Q: What does harmonic transition-state theory on r2SCAN+rVV10//rev-vdW-DF2 give for the loss of one F atom from adsorbed MoF5 to the Mo(110) surface, leaving MoF4* and F*, at a boron precoverage of 23.2 atoms per nm² (lateral cell area: 1.12 nm²) (remark: the same calculation in rev-vdW-DF2 missed its lab check on clean surfaces' barriers; the saddle has no imaginary mode on a rigid slab)?
A: The log10 of the fraction of gas-phase collisions with the surface that lead to reaction at 300 °C is 0.0.